DFT results

1. Ti$_3$Te$_4$ (R-3): r2SCAN meta-GGA frequency of the lowest Γ-point optical mode (negative values denote imaginary frequencies) 59.90 cm-1